Calculated properties

NiCr2Se4 (C2/m) was studied in r²SCAN, where its highest magnetic moment on any atom equals 2.92 Bohr magnetons, its magnetisation μ0M equals 0.00 T and its energetic preference for ferromagnetism over the lowest-lying alternative ordering equals -27 meV per magnetic atom.
tetragonal manganese(III) arsenate (I41md, #109) was studied in r2SCAN+rVV10, where its highest magnetic moment on any atom equals 3.32 Bohr magnetons, its magnetisation μ0M equals 0.79 T, its magnitude of the spin polarisation P at the Fermi energy equals 84 % and its energetic preference for ferromagnetism over the lowest-lying alternative ordering equals 23 meV per magnetic atom.
orthorhombic K2RhO2 (Immm, #71) was studied in r2SCAN+rVV10 (remark: the magnetic order is undecided), where its highest magnetic moment on any atom equals 0.55 Bohr magnetons, its magnetisation μ0M equals 0.15 T, its magnitude of the spin polarisation P at the Fermi energy equals 100 % and its energetic preference for ferromagnetism over the lowest-lying alternative ordering equals 1 meV per magnetic atom.
Within r²SCAN, rhombohedral Zr13Co8Au6Sn13 (R3, #146) is found to have a highest magnetic moment on any atom of 1.63 Bohr magnetons, a magnetisation μ0M of 0.00 T and an energetic preference for ferromagnetism over the lowest-lying alternative ordering of -9 meV per magnetic atom.
Within r²SCAN, hexagonal FePd3 (P63/mmc, #194) is found to have a highest magnetic moment on any atom of 3.55 Bohr magnetons, a magnetisation μ0M of 0.87 T, a magnitude of the spin polarisation P at the Fermi energy of 41 % and an energetic preference for ferromagnetism over the lowest-lying alternative ordering of 88 meV per magnetic atom. As measured, FePd3 (Cu3Au type, Pm-3m) has an ordered moment of 2.73 μB (for Fe, 300 K, neutron diffraction and magnetization) and a saturation moment per atom of 1 μB (approximate value).
tetragonal KCuMnF6 (I-4m2, #119) was studied in r²SCAN, where its highest magnetic moment on any atom equals 3.17 Bohr magnetons, its magnetisation μ0M equals 0.28 T, its magnitude of the spin polarisation P at the Fermi energy equals 100 % and its energetic preference for ferromagnetism over the lowest-lying alternative ordering equals 17 meV per magnetic atom.
Within GGA-PBEsol, hexagonal Y2FeCo3 (P63/mmc, #194) (remark: the magnetic order is undecided) is found to have a highest magnetic moment on any atom of 2.17 Bohr magnetons, a magnetisation μ0M of 0.58 T, a magnitude of the spin polarisation P at the Fermi energy of 46 % and an energetic preference for ferromagnetism over the lowest-lying alternative ordering of 0.0 meV per magnetic atom.
Within r2SCAN+U, monoclinic Cr3MoO8 (P2, #3) is found to have a highest magnetic moment on any atom of 2.32 Bohr magnetons, a magnetisation μ0M of 0.78 T and an energetic preference for ferromagnetism over the lowest-lying alternative ordering of 11 meV per magnetic atom.
Within r²SCAN, orthorhombic Ca3La3Sb4 (Pmc21, #26) (remark: the magnetic order is undecided) is found to have a highest magnetic moment on any atom of 0.16 Bohr magnetons, a magnetisation μ0M of 0.03 T, a magnitude of the spin polarisation P at the Fermi energy of 47 % and an energetic preference for ferromagnetism over the lowest-lying alternative ordering of 3 meV per magnetic atom.
BaMnRuP2 (P4/nmm) was studied in r²SCAN, where its highest magnetic moment on any atom equals 3.69 Bohr magnetons, its magnetisation μ0M equals 0.00 T, its magnitude of the spin polarisation P at the Fermi energy equals 0.0 % and its energetic preference for ferromagnetism over the lowest-lying alternative ordering equals -483 meV per magnetic atom.
Within r2SCAN+rVV10, wolframite-type manganese molybdate (P2/c, #13) is found to have a highest magnetic moment on any atom of 3.93 Bohr magnetons.
Within r2SCAN+U, tetragonal GaCrSbO6 (P42nm, #102) (remark: the magnetic order is undecided) is found to have a highest magnetic moment on any atom of 1.75 Bohr magnetons, a magnetisation μ0M of 0.00 T and an energetic preference for ferromagnetism over the lowest-lying alternative ordering of 0.0 meV per magnetic atom.
Within r²SCAN, hexagonal Y2Mn3Ru (P63/mmc, #194) is found to have a highest magnetic moment on any atom of 3.70 Bohr magnetons, a magnetisation μ0M of 0.00 T, a magnitude of the spin polarisation P at the Fermi energy of 0.0 % and an energetic preference for ferromagnetism over the lowest-lying alternative ordering of -231 meV per magnetic atom.
monoclinic Ni3Fe3Se5S3 (Pm, #6) was studied in r²SCAN, where its highest magnetic moment on any atom equals 3.44 Bohr magnetons, its magnetisation μ0M equals 0.01 T, its magnitude of the spin polarisation P at the Fermi energy equals 63 % and its energetic preference for ferromagnetism over the lowest-lying alternative ordering equals -55 meV per magnetic atom.
monoclinic Ba2MnFeO5 (Cc, #9) was studied in r²SCAN, where its highest magnetic moment on any atom equals 3.59 Bohr magnetons, its magnetisation μ0M equals 0.00 T and its energetic preference for ferromagnetism over the lowest-lying alternative ordering equals -107.2 meV per magnetic atom.
Within GGA-PBE, rhombohedral MnGeTe2 (R-3m, #166) is found to have a highest magnetic moment on any atom of 4.17 Bohr magnetons, a magnetisation μ0M of 0.00 T, a magnitude of the spin polarisation P at the Fermi energy of 0.0 % and an energetic preference for ferromagnetism over the lowest-lying alternative ordering of -62 meV per magnetic atom.
Within r2SCAN+U, Ga2Cr3O8 (P1) is found to have a highest magnetic moment on any atom of 2.31 Bohr magnetons, a magnetisation μ0M of 0.73 T and an energetic preference for ferromagnetism over the lowest-lying alternative ordering of 12.4 meV per magnetic atom.
Within r²SCAN, monoclinic KFe(CN)2 (C2/m, #12) is found to have a highest magnetic moment on any atom of 2.64 Bohr magnetons, a magnetisation μ0M of 0.00 T and an energetic preference for ferromagnetism over the lowest-lying alternative ordering of -32 meV per magnetic atom.
monoclinic K3NiO3 (P21/m, #11) was studied in r²SCAN (remark: the magnetic order is undecided), where its highest magnetic moment on any atom equals 1.67 Bohr magnetons, its magnetisation μ0M equals 0.25 T and its energetic preference for ferromagnetism over the lowest-lying alternative ordering equals 1 meV per magnetic atom.
orthorhombic VMn4Fe3Al3 (Cmcm, #63) was studied in r²SCAN, where its highest magnetic moment on any atom equals 3.70 Bohr magnetons, its magnetisation μ0M equals 0.00 T and its magnitude of the spin polarisation P at the Fermi energy equals 9 %.
Within r2SCAN+U, cubic RbMnF6 (Fm-3m, #225) is found to have a highest magnetic moment on any atom of 1.81 Bohr magnetons, a magnetisation μ0M of 0.12 T and an energetic preference for ferromagnetism over the lowest-lying alternative ordering of 0.0 meV per magnetic atom.
hexagonal LaMnNi3Pd (P63/mmc, #194) was studied in r²SCAN, where its highest magnetic moment on any atom equals 3.72 Bohr magnetons, its magnetisation μ0M equals 0.63 T, its magnitude of the spin polarisation P at the Fermi energy equals 43 % and its energetic preference for ferromagnetism over the lowest-lying alternative ordering equals 22 meV per magnetic atom.
Within r2SCAN+rVV10, tetragonal Ba2Eu2ON2 (I4/mmm, #139) (remark: the magnetic order is undecided) is found to have a highest magnetic moment on any atom of 6.43 Bohr magnetons, a magnetisation μ0M of 1.07 T, a magnitude of the spin polarisation P at the Fermi energy of 86 % and an energetic preference for ferromagnetism over the lowest-lying alternative ordering of 1 meV per magnetic atom.
Within r²SCAN, trigonal CsKFe4O7 (P312, #149) is found to have a highest magnetic moment on any atom of 3.86 Bohr magnetons, a magnetisation μ0M of 0.00 T and an energetic preference for ferromagnetism over the lowest-lying alternative ordering of -372 meV per magnetic atom.